LiNa3H4Se4 (#3) was studied in DFT (LDA), where its effective mass of electrons equals 0.34 m_0.
Ge2SnF8 (#12) was studied in DFT (LDA), where its effective mass of electrons equals 1.28 m_0.
Within v2-sregTM, LiNbO3-type SnZnO3 (#161) is found to have an effective mass of electrons of 0.21 m_0.
An isolated sheet of In2S3 (#55) (1 layer) was studied in r2SCAN+D3(BJ) (remark: doubtful), where its effective mass of electrons equals 0.61 m_0.
ZrCu2STe2 (#12) was studied in MS0, where its effective mass of electrons equals 0.96 m_0.
Within DFT-r2SCAN, Ga5P4Sb (#82) (remark: doubtful) is found to have an effective mass of electrons of 0.30 m_0.
Al4HgSb4Te (#8) was studied in DFT-r2SCAN, where its effective mass of electrons equals 0.10 m_0.
Within MS-PBEl, SnRaLiNaSe4 (#82) (remark: doubtful) is found to have an effective mass of electrons of 0.34 m_0.
PbSnAlNaO6 (#146) was studied in WC, where its effective mass of electrons equals 0.26 m_0.
PtSnZrSe6 (#8) was studied in r2SCAN+rVV10, where its effective mass of electrons equals 0.74 m_0.
Within OFR2, Na2CaMgBr6 (R3) is found to have an effective mass of electrons of 0.34 m_0.
An isolated sheet of GaCl (#12) (3 layers) was studied in rVV10 (remark: doubtful: the gap is so narrow that the bands may be inverted), where its effective mass of electrons equals 0.03 m_0.